Computed values

HISS predicts that ZnPt2Y3 (P4/mmm) (remark: without LO-TO splitting) has a maximum zone-center phonon frequency (no LO-TO splitting) of 205 1/cm.
optPBE-vdW gives CdCu4Sc (F-43m) (-2.4% biaxial strain parallel to (110)) a volume of 14.5 Å3/atom.